monoclinic Mg8RhGa2 (space group No. 12) was studied in r2SCAN, where its field gradient Vzz (Rh) equals -3.65 ×10²¹ V/m², its field gradient's asymmetry (Rh) equals 0.07, its field gradient Vzz (Ga) equals 3.63 ×10²¹ V/m², its field gradient's asymmetry (Ga) equals 0.70, its quadrupole coupling size (Ga) equals 15.0 MHz and its highest NQR line (Ga) equals 8.11 MHz. Mg3InGa7 (space group Cmcm) was studied in r2SCAN, where its field gradient Vzz (In) equals 3.99 ×10²¹ V/m², its field gradient's asymmetry (In) equals 0.52, its quadrupole coupling size (In) equals 74.5 MHz and its highest NQR line (In) equals 12.1 MHz. Within r2SCAN, orthorhombic BaCuAlP2 (space group No. 67) is found to have a field gradient Vzz (Ba) of -1.81 ×10²¹ V/m², a field gradient's asymmetry (Ba) of 0.46, a quadrupole coupling size (Ba) of 10.3 MHz, a highest NQR line (Ba) of 5.33 MHz, a field gradient Vzz (Cu) of -11.2 ×10²¹ V/m² and a field gradient's asymmetry (Cu) of 0.49. Within r2SCAN, orthorhombic Sc6MgNi5 (space group No. 65) is found to have a field gradient Vzz (Mg) of 0.24 ×10²¹ V/m², a field gradient's asymmetry (Mg) of 0.06, a quadrupole coupling size (Mg) of 1.16 MHz and a highest NQR line (Mg) of 0.349 MHz.